SiPt [I-4m2]; revPBE; average DOS within approximately ±0.2 eV of the Fermi level 0.462 states/eV per atom
ordered In₀.₅Sc₀.₅N [No. 156]; SevenNet-l3i5 (machine-learned potential); elastic constant C44 60.24 GPa
Ta2VTiSi4 [Pmm2]; LAK; average DOS within approximately ±0.2 eV of the Fermi level 0.379 states/eV per atom
cadmium(II) telluride (CdTe), uniaxial strain ∥ [111]: +1%, transverse dimensions constant; DFT (PBEsol); average distance from each atom to its closest neighbor 2.820 angstrom; d_min(Te–first shell) 2.820 angstrom; d_max from Te to its first coordination shell 2.825 angstrom
Br₂Li₄Se₂Sr [No. 123]; DFT (PBEsol); hole effective mass (harmonic mean over directions) 0.767 mₑ
AlCMn₃ [No. 221]; DFT (PBEsol); average DOS within approximately ±0.2 eV of the Fermi level 0.777 states/eV per atom; spin polarization around the Fermi energy -41.14 %; largest local magnetic moment (spin contribution) 1.330 Bohr magnetons; vs experimental value: ordered moment = 1.25 μB (perovskite type, for Mn)
C₂TiW [No. 166]; DFT-LDA; average DOS within approximately ±0.2 eV of the Fermi level 0.309 states/eV per atom; mean Fermi velocity ⟨vF⟩ 6.054 10⁵ m/s
CCuGa [No. 216]; DFT (PBEsol); formation energy 0.75 eV atom⁻¹